Simulation summary

hexagonal AlBN2 in P-6m2 / HSE06 / theoretical band gap E_g: 3.62 eV
GaTe, freestanding sheet, biaxially strained in plane by -2% / r2SCAN / E(ε) − E(0): 8.063 meV/atom / avg. in-plane σ_2D (tension > 0): -1.764 N/m
orthorhombic AuAg3In3Ga in Amm2, -2% (010) biaxial strain / rSCAN / average DOS within approximately ±0.2 eV of the Fermi level: 0.323 states/eV per atom
trigonal ZrSSe in P3m1 / HSE06@PBE / theoretical band gap E_g: 1.28 eV; vs expt.: ZrSSe (P-3m1): band gap 1.46 eV (single crystal, n-type, approximate)
rhombohedral LiNbS3 in R3c, under 16 GPa / PBEsol / density: 4.192 g cm⁻³ / avg. NN distance r_NN: 2.294 Å / d_min(Nb–any atom): 2.313 Å
tetragonal B2NP in P-4m2 / PBEsol+D3 (remark: doubtful: the gap is so narrow that the bands may be inverted) / hole effective mass m_h* harmonically averaged over directions: 0.234 mₑ
orthorhombic ordered Ba0.5Sr0.5Fe2 in C2221 / PBE / magnetic moment: 0.00 μB per atom
tetragonal KScF4 in I-4m2 / PBE+SOC / electron effective mass: 2.40 mₑ